Simulation summary

Formula	Space group	Case	Method	Result
thenardite (Na2SO4)	No. 70	-	LDA	longest distance from Na to its first shell of neighbours 2.451 Å
Na6Cl5Br	Cmmm	-1.5% biaxial strain in the (010) plane	GGA-PBE	longest distance from Na to its first shell of neighbours 2.982 Å; strain normal to the (010) plane 0.753 %
α-VNaO3	-	biaxially strained by -1% in the (001) plane	GGA-PBE	longest distance from Na to its first shell of neighbours 2.675 Å; strain normal to the (001) plane 0.452 %
ZnNa2Br4	No. 62	biaxially strained by -1.5% in the (001) plane	r²SCAN	longest distance from Na to its first shell of neighbours 2.989 Å; strain normal to the (001) plane 1.074 %
α-NaOH	Cmcm	-	GGA-PBE	longest distance from Na to its first shell of neighbours 2.446 Å
Zr2YNaO6	No. 38	at p = 6 GPa	GGA-PBE	longest distance from Na to its first shell of neighbours 2.410 Å; change in volume -4.390 %
InNa5Se2S2	No. 4	ε_[001] = -0.5%, uniaxial	GGA-PBEsol	longest distance from Na to its first shell of neighbours 3.710 Å; mean transverse strain 0.211 %
NaVO2	C2/m	+0.8% biaxial strain in the (100) plane	GGA-PBEsol	longest distance from Na to its first shell of neighbours 2.340 Å; strain normal to the (100) plane -0.619 %
SnNa4O4	No. 2	-	GGA-PBEsol	longest distance from Na to its first shell of neighbours 2.592 Å
NaZnF3	Pnma	-3% biaxial strain in the (001) plane	r²SCAN	longest distance from Na to its first shell of neighbours 2.694 Å; strain normal to the (001) plane 2.941 %
Na2FBr	No. 59	biaxially strained by -2.4% in the (100) plane	GGA-PBE	longest distance from Na to its first shell of neighbours 2.486 Å; strain normal to the (100) plane 1.192 %
NaMnO2	P-1	-2% biaxial strain in the (001) plane	GGA-PBEsol	longest distance from Na to its first shell of neighbours 2.380 Å; strain normal to the (001) plane 1.119 %
Ag3Na2Cl5	No. 12	biaxially strained by -3% in the (100) plane	GGA-PBEsol	longest distance from Na to its first shell of neighbours 2.809 Å; strain normal to the (100) plane 3.840 %
AlNaAsI	No. 69	biaxially strained by +0.5% in the (010) plane	GGA-PBE	longest distance from Na to its first shell of neighbours 3.533 Å; strain normal to the (010) plane -0.213 %